Computed values

Zn2Cr7SbSe2S6 (space group P-31m) by r2SCAN → largest atomic moment 3.51 μB, magnetisation 1.00 T, size of the spin polarisation at Fermi level 100 %, lead of parallel spins over the best other order 54 meV per magnetic atom
ZnSc4N3 (zinc scandium nitride) (space group P63/mmc) by r2SCAN → largest atomic moment 0.04 μB, magnetisation 0.03 T, size of the spin polarisation at Fermi level 42 %
Th-Al compound ThAl (space group Cmcm) by r2SCAN (remark: the magnetic order is undecided) → largest atomic moment 0.16 μB, magnetisation 0.10 T, size of the spin polarisation at Fermi level 22 %
L12 VCo3 by r2SCAN → largest atomic moment 1.13 μB, magnetisation 0.50 T, size of the spin polarisation at Fermi level 93 %
Mn3Fe2B2 (space group I41/amd) by r2SCAN → largest atomic moment 2.91 μB, magnetisation 0.00 T, size of the spin polarisation at Fermi level 0.00 %, lead of parallel spins over the best other order -53.8 meV per magnetic atom
Zr6In2N (space group Fm-3m) by r2SCAN (remark: the magnetic order is undecided) → largest atomic moment 0.06 μB, magnetisation 0.06 T, size of the spin polarisation at Fermi level 68 %, lead of parallel spins over the best other order 3 meV per magnetic atom
Ho-Pt-Al compound Ho2Pt3Al9 (space group Cmcm) by r2SCAN (remark: 4f moments left out) → largest atomic moment 0.13 μB, magnetisation 0.05 T, size of the spin polarisation at Fermi level 60 %
Y-Mg-Os-Ir compound Y3MgOs2Ir2 (space group P4/mmm) by r2SCAN (remark: the magnetic order is undecided) → largest atomic moment 0.74 μB, magnetisation 0.00 T, size of the spin polarisation at Fermi level 0.00 %, lead of parallel spins over the best other order -3 meV per magnetic atom
Mn4Fe10AlB4 (manganese iron aluminum boride) (space group P-4m2) by r2SCAN (remark: the magnetic order is undecided) → largest atomic moment 2.80 μB, magnetisation 1.80 T, size of the spin polarisation at Fermi level 32 %, lead of parallel spins over the best other order 0.0 meV per magnetic atom
DyFeRuSiC (space group Amm2) by r2SCAN (remark: 4f moments left out) → largest atomic moment 1.97 μB, magnetisation 0.00 T, size of the spin polarisation at Fermi level 0.00 %, lead of parallel spins over the best other order -27 meV per magnetic atom
Th-Cu-Sn compound ThCuSn (space group P63/mmc) by r2SCAN+rVV10 (remark: the magnetic order is undecided) → largest atomic moment 0.14 μB, magnetisation 0.07 T, size of the spin polarisation at Fermi level 50 %, lead of parallel spins over the best other order 2 meV per magnetic atom
Ti6Sn2N (titanium tin nitride) (space group I4/mmm) by r2SCAN (remark: the magnetic order is undecided) → largest atomic moment 0.30 μB, magnetisation 0.00 T, size of the spin polarisation at Fermi level 0.00 %, lead of parallel spins over the best other order -2.4 meV per magnetic atom
Ta6Ni7 (space group R-3m) by r2SCAN → largest atomic moment 0.50 μB, magnetisation 0.00 T, size of the spin polarisation at Fermi level 0.00 %, lead of parallel spins over the best other order -4 meV per magnetic atom
MnFe6CoRhPt (space group P4mm) by r2SCAN → largest atomic moment 3.95 μB, magnetisation 2.23 T, size of the spin polarisation at Fermi level 32 %, lead of parallel spins over the best other order 9 meV per magnetic atom